Simulation summary

When rhombohedral Ta3In2C2 in R-3m is calculated with r2SCAN, the density is 12.26 g/cc, the E_coh is 6.72 eV atom⁻¹ and the electronic DOS g(EF) is 0.297 per eV per atom.